Compound, Symmetry, Functional, Remark, Mixing enthalpy with respect to P6/mmm Nb4Au3 and P6/mmm V4Au3 [meV/atom]
Nb2V2Au3, P3m1, WC, not the ground state; doubtful: it includes the strain energy of another functional's geometry, 18.68